Simulation summary

formula, space group, case, functional, remark, result
SrBi2O6, P-31m, -, r2SCAN+rVV10, -, density 7.03 g/cm³; energy above competing phases 34 meV/atom; cohesive energy 4.23 eV/atom
Pt2B2O (001) surface, I4/mmm, -, PBE, -, work function 7.39 eV
L12 TaIr3 (221) surface, -, -, PBE, -, surface energy 2.97 J/m2
Zr5Sn13O36, P-1, -, r²SCAN, -, net moment 0.00 μB/atom
gallium vanadate, Cmcm, -, r2SCAN+rVV10, -, volume 11.3 Å³/atom
"Ru(0001) with a surface layer of Pt3Ag (T = 120 °C, strain = −1.5%)", -, -, VASP (RPBE), -, lowest exchange energy with the second layer 1.10 eV; M-CO stretch of atop CO 469 cm⁻¹; C-O stretch of atop CO 2050 cm⁻¹
Cd(OH)2·2H2O, C2/m, -, r2SCAN+rVV10, -, density 3.42 g/cm³; energy above competing phases 76 meV/atom; cohesive energy 3.48 eV/atom
Pt on 3-plane AlP on Si(110), -, -, our DFT code (LDA), -, electron barrier 0.943 eV; log10 of the density of mid-gap states 13.44 per eV and cm²; work of separation 2.23 J/m²
AuPbSn, P63mc, -, r2SCAN+rVV10, -, density 10.74 g/cm³; energy above competing phases 58 meV/atom; cohesive energy 3.49 eV/atom; states at Fermi level 0.46 per eV per atom
LaThPbSb, Pmm2, -, PBEsol, -, energy of formation -0.75 eV/atom
CN|Ge4|CN at −0.5% strain with 20×10¹² electrons per cm², -, -, "VASP (PBE, rigid bands)", -, Stark shift of the gap -20 meV
LaSmThAl6, P6mm, interstitial H atom, PBEsol, 4f moments left out, binding energy of one added H atom 0.51 eV; volume that one added H atom takes up 1.5 Å³; change of the cell's net moment with one H atom added 0.00 μB